Crystal & System & Theory & Remark & Zn 2p BE shift vs. mean Zn BE of the defect-free film [eV] \\
\hline
low-density non-crystalline InGaZnO4 (mass density 5.53 g/cm³) & Zn atom (neighbours O at 1.93, 1.99 and 2.04 Å; H at 1.76 Å; nearest metal Zn at 3.02 Å; 1.76 Å from the defect) at an O vacancy holding two H (charge +2; as one H on metal and a hydroxyl; the missing O was bonded to 1 In, 1 Ga and 1 Zn; nearest metals Zn at 1.9 Å, In at 2.1 Å, Ga at 2.7 Å, Zn at 3.4 Å and Zn at 3.4 Å) & r2SCAN ΔSCF & not checked against measurements; a learned potential made the glass; without the cell's charged background, about 0.2 eV higher per unit of positive charge & 0.62 \\